Computed values

* YZnGa5 in P4/mmm: r2SCAN meta-GGA colour CIELAB (L*) 89, colour CIELAB (a*) 1, colour CIELAB (b*) 3, colour CIELAB (C*) 3
* SrRh2Zn3 in P6/mmm: r2SCAN meta-GGA colour CIELAB (L*) 73, colour CIELAB (a*) 5, colour CIELAB (b*) -1, colour CIELAB (C*) 5
* HfZrAu6 in C2/m: r2SCAN meta-GGA colour CIELAB (L*) 74, colour CIELAB (a*) 4, colour CIELAB (b*) 9, colour CIELAB (C*) 10
* Mg4CuZn2 in R-3m: r2SCAN meta-GGA colour CIELAB (L*) 91, colour CIELAB (a*) -3, colour CIELAB (b*) 0.00, colour CIELAB (C*) 3
* TiTa5C4 in C2/m: r2SCAN meta-GGA colour CIELAB (L*) 76, colour CIELAB (a*) 0.00, colour CIELAB (b*) 2, colour CIELAB (C*) 2
* Y2Ni5Cu5 in Pmmm: r2SCAN meta-GGA colour CIELAB (L*) 82, colour CIELAB (a*) -2, colour CIELAB (b*) 0.00, colour CIELAB (C*) 2
* CuTaS2 in P6_3mc: r2SCAN meta-GGA colour CIELAB (L*) 71, colour CIELAB (a*) -2, colour CIELAB (b*) 7, colour CIELAB (C*) 7
* LaGa5 in I4/mmm: r2SCAN meta-GGA colour CIELAB (L*) 82, colour CIELAB (a*) 2, colour CIELAB (b*) 1, colour CIELAB (C*) 3
* LaYCu3 in Cmcm: r2SCAN meta-GGA colour CIELAB (L*) 82, colour CIELAB (a*) 4, colour CIELAB (b*) 17, colour CIELAB (C*) 18
* CaPd2Cu3 in P6/mmm: r2SCAN meta-GGA colour CIELAB (L*) 78, colour CIELAB (a*) 2, colour CIELAB (b*) 7, colour CIELAB (C*) 7
* Ti3SnN2 in P6_3/mmc: r2SCAN meta-GGA colour CIELAB (L*) 82, colour CIELAB (a*) -2, colour CIELAB (b*) 9, colour CIELAB (C*) 9
* Ag4GaTe5 in I4/m: r²SCAN+rVV10 colour CIELAB (L*) 68, colour CIELAB (a*) -1, colour CIELAB (b*) -2, colour CIELAB (C*) 2
* Sc5Rh4Ag in P4/mmm: r2SCAN meta-GGA colour CIELAB (L*) 72, colour CIELAB (a*) 9, colour CIELAB (b*) 18, colour CIELAB (C*) 20
* Ir3In2S2 in R-3m: r2SCAN meta-GGA colour CIELAB (L*) 76, colour CIELAB (a*) -2, colour CIELAB (b*) 10, colour CIELAB (C*) 11
* Pd4Te3Se2 in C2/m: r2SCAN meta-GGA colour CIELAB (L*) 88, colour CIELAB (a*) -1, colour CIELAB (b*) 7, colour CIELAB (C*) 7
* Ba2Ag3Zn4Sn in P-4m2: r2SCAN meta-GGA colour CIELAB (L*) 86, colour CIELAB (a*) -3, colour CIELAB (b*) 5, colour CIELAB (C*) 6
* Nb6CuGa in Pm-3: r2SCAN meta-GGA colour CIELAB (L*) 83, colour CIELAB (a*) 3, colour CIELAB (b*) 2, colour CIELAB (C*) 4
* AuHf4N2S in P-6m2: r2SCAN meta-GGA colour CIELAB (L*) 80, colour CIELAB (a*) 0.00, colour CIELAB (b*) 10, colour CIELAB (C*) 10
* LaCu12Be in Fm-3c: r2SCAN meta-GGA colour CIELAB (L*) 83, colour CIELAB (a*) 3, colour CIELAB (b*) 4, colour CIELAB (C*) 5
* Sr5Pt2Sn in I4/mcm: r2SCAN meta-GGA colour CIELAB (L*) 74, colour CIELAB (a*) -1, colour CIELAB (b*) 5, colour CIELAB (C*) 5
* Hf6CuTe2 in P-62m: r2SCAN meta-GGA colour CIELAB (L*) 76, colour CIELAB (a*) 1, colour CIELAB (b*) 1, colour CIELAB (C*) 1
* Sr2Mg3Au4Al in P-4m2: r2SCAN meta-GGA colour CIELAB (L*) 86, colour CIELAB (a*) 2, colour CIELAB (b*) -1, colour CIELAB (C*) 2
* Ca2Ir5SnSi2 in P4/mbm: r2SCAN meta-GGA colour CIELAB (L*) 81, colour CIELAB (a*) -3, colour CIELAB (b*) 12, colour CIELAB (C*) 13
* Ce6Pd6P17 in I-43m: r2SCAN meta-GGA colour CIELAB (L*) 73, colour CIELAB (a*) -1, colour CIELAB (b*) 0.00, colour CIELAB (C*) 1